## surface-hydroxylated m-ZrO₂(1̄11) (4.5 OH_br/nm²), surface O atom (bonded to 3 Zr, and to Mo of the adsorbate; 0.7 Å below the adsorbate-free surface's top heavy atom) beside intact adsorbed MoOCl4, coverage 0.75 per nm²
HSE06 ΔSCF on r2SCAN+rVV10 geometries results
remark: its lab check passed, but had no case like this; a bond of the surface opens
core-level O 1s binding energy (from the vacuum level of the adsorbate-free surface, calibrated to one measured line): 535.10 eV
core-level O 1s binding-energy shift (relative to the substrate's own line): 0.47 eV

## bare Co(0001), O atom (in C4O4W; bonded to C, and to Co of the surface) of the adsorbed product of the step W(CO)5* → W(CO)4* + CO* (earlier: W(CO)6 dissociates at its bond to CO), coverage 1.19 per nm²
r2SCAN ΔSCF on r2SCAN+rVV10 geometries results
remark: its lab check passed, but had no case like this; the product may have lower forms
core-level O 1s binding energy (from the Fermi level, calibrated to one measured line): 531.02 eV